With r2SCAN, we obtain for TiCoNi2Al2 (Amm2) (under uniaxial strain of -1.6% in the [010] direction) an average volume per atom of 12 Å^3/atom.